- ScSbSe2Te (Cm): HSE06+D3(BJ) theoretical E<sub>g</sub> 0.72 eV
- TiHf<sub>2</sub>NbC<sub>4</sub> (R3m): BEEF-vdW D(E) averaged from about 0.2 eV below to about 0.2 eV above E<sub>F</sub> 0.241 states/eV per atom
- ordered Sn<sub>0.0625</sub>Ge<sub>0.0625</sub>Si<sub>0.875</sub> (I-4m2), neutral Si vacancy (next to 1 Ge and 3 Si), 32-atom cell, μ<sub>i</sub> = μ<sub>i</sub>(pure element): MACE-MPA-0 (machine-learned potential) E<sub>form</sub> 2.43 eV
- Sr2NiPt3Si4 (P-4m2): HSE cell volume per atom 17.8 A^3/atom
- aluminum monophosphide (AlP) (P4<sub>2</sub>/mnm), S on the P site, 1 in every 32 substituted: PET-OMAD-S (machine-learned potential) energy of substitution -0.90 eV
- ordered Sn<sub>0.5</sub>Ge<sub>0.5</sub>Se (P2<sub>1</sub>/c): HSE theoretical E<sub>g</sub> 1.29 eV
- Pd6ZnSi (I4/mmm): HSE (remark: doubtful: it includes the strain energy of another functional's geometry) E<sub>form</sub> -0.53 eV atom⁻¹
- FeCo<sub>5</sub> (P-62m), (10-10)-oriented surface, thickness t = 14.8 Å: HSE (remark: doubtful: it includes the strain energy of another functional's geometry) surface formation energy 0.98 J/m^2
- Sc3Cu2Ga3 (Cmcm), Lu substituting for Sc (next to 4 Cu, 7 Ga and 4 Sc), 1 in 18: PET-OMat-S (machine-learned potential) energy of substitution -0.01 eV
- Ni<sub>6</sub>Ga<sub>8</sub>Al (R-3), (0001)-oriented surface, thickness t = 9.7 Å: HSE WF 4.33 eV
- MgZrZn<sub>2</sub> (Fm-3m), (110)-oriented surface, thickness t = 20.7 Å: AM05 WF 3.62 eV
- VWAs<sub>8</sub> (C2): PBEsol+DMFT largest long-lived d-shell local moment in the paramagnetic state 0.514 μB, max. instantaneous d moment 1.989 μB, QP mass enhancement 1.342